| formula | symmetry | method | surface energy γ [J/m²] |
|---|---|---|---|
| (110) Cu2GaTe3 surface | Cc, no. 9 | r²SCAN | 0.4 |